First-principles data

CuCo2Ni (space group P3m1)
functional: PET-OMat-S (machine-learned potential)
remark: without LO-TO splitting
highest phonon wavenumber at q = 0 (without LO–TO splitting): 295 cm-1

Ge4Si (space group No. 166)
functional: PBEsol
arithmetic mean of the Voigt and Reuss shear moduli: 52.53 GPa
E_Hill: 127.2 GPa
elastic modulus C11: 150.6 GPa
elastic modulus C12: 38.80 GPa
elastic modulus C13: 30.29 GPa